DFT results

Formula  Symmetry  Method  Result
SnGa$_3$V$_{12}$  No. 47  r²SCAN  nearest neighbours (V–V) 2.33 Å; nearest neighbours (V–Ga) 2.65 Å; nearest neighbours (V–Sn) 2.73 Å
IrNiCo  No. 44  r²SCAN  nearest neighbours (Ni–Ir) 2.55 Å; nearest neighbours (Co–Ir) 2.56 Å